Computed values

When BaSrZr2O6 (space group Amm2, #38) is calculated with DFT-LDA, the hole effective mass (harmonic mean over directions) is 1.246 m₀.